formula & symmetry & system & theory & calculated VBM–CBM gap [eV] & experimental value \\
\hline
tetragonal LaMgPtGe2 & I-4m2 & - & HSE & 0.00 & - \\
rhombohedral Mg2YSbO6 & R-3 & - & HSE & 5.61 & - \\
tetragonal Ti2VRh & P4/mmm & - & rSCAN & 0.00 & - \\
triclinic ZnYScSSe3 & P1 & at the lattice parameters of ZnScInSSe3 & mBJ & 2.51 & - \\
orthorhombic RuNbCN & Amm2 & - & HISS & 0.00 & - \\
cubic AlF3 & Pm-3m & - & evGW0@r2SCAN & 13.09 & AlF3 (R-3c): band gap = 11.0 eV (approximate value) \\
orthorhombic SrTiSi2O7 & Cmcm & uniaxially strained by +1.5% along [001] & HSE & 5.79 & - \\
monoclinic MgZnS2 & Cm & - & evGW@r2SCAN & 4.85 & - \\
trigonal InAl2N3 & P3m1 & uniaxially strained by -1% along [0001] & DD-PBE0 & 2.55 & - \\
rhombohedral Ba2MgPd & R3m & - & HSE & 0.00 & - \\
D022 VAl3 & I4/mmm & +4.5% shear, axes [100] and [001] & r²SCAN & 0.00 & - \\
rhombohedral SrSb2Sc2O7 & R32 & - & GGA-PBEsol & 3.33 & - \\
trigonal MgLaAg2Zn2 & P-3m1 & - & HSE & 0.00 & - \\
tetragonal AgLi2PS4 & I-42m & +4.5% shear, axes [100] and [001] & HSE & 3.29 & - \\
tetragonal Mg2SeTe & I-42d & - & HLE16 & 3.43 & - \\
CdZnSn & P63mc & on the lattice of MgZnSn & HSE & 0.00 & - \\